First-principles data

We ran r²SCAN on Ni6Ca5Ge6 [Im-3m, no. 229] and found that its shortest Ni–Ge distance is 2.45 Å, its shortest Ca–Ge distance is 2.98 Å and its shortest Ca–Ni distance is 2.99 Å.
When ScZr4Pd5 [P4/mmm] is calculated with r²SCAN, the net magnetic moment μ is 0.0 μB per atom.
When AlCaNaCl6 [P312, no. 149] is calculated with r2SCAN+rVV10, the electron DOS mass m_de is 0.51 m₀, the effective DOS N_c (T = 300 K) is 9e+18 cm⁻³, the energy distance from the lowest conduction band to the next is 1.81 eV, the hole effective mass m_h* is 4.4 m₀, the m_h* (DOS) is 12 m₀ and the N_v at 300 K is 1.1e+21 cm⁻³.
We ran r2SCAN shifted to the HSE06 gap on KSeO2F [P21/m] and found that its RI (long-wavelength limit) is 1.63, its ion-clamped dielectric constant is 2.66, its refractive index n (λ = 589 nm) is 1.66, its birefringence Δn at long wavelengths is 0.169, its 589 nm birefringence is 0.182 and its Abbe number is 35.
We ran r2SCAN+U on K3FeTa2O9 [P-3m1] and found that its shortest Ta–O distance is 1.95 Å, its shortest Fe–O distance is 2.03 Å and its shortest K–O distance is 2.82 Å.
When Pd12FeZr3 [P4/mmm, no. 123] is calculated with r²SCAN, the average Bader charge of Zr is 1.81 e, the average Bader charge of Fe is 0.82 e and the average Bader charge of Pd is -0.52 e.
When Tc2LaSi2B [P4/mmm, no. 123] is calculated with r²SCAN, the spectral reflectance R(λ) at 450 nm is 37 %, the spectral reflectance R(λ) at 550 nm is 46 %, the spectral reflectance R(λ) at 633 nm is 52 % and the spectral reflectance R(λ) at 650 nm is 53 %.
When SrPt2Al [R-3m] is calculated with r²SCAN, the unscreened free-carrier plasma energy ħω_p is 4.28 eV, the smallest principal value of unscreened ħω_p is 3.39 eV, the lowest plasmon frequency is 12.75 eV, the −ε_1/ε_2 at 633 nm is 0.58, the total solar absorptance of an opaque surface is 36 % and the daylight transmittance of a 10 nm film is 36 %.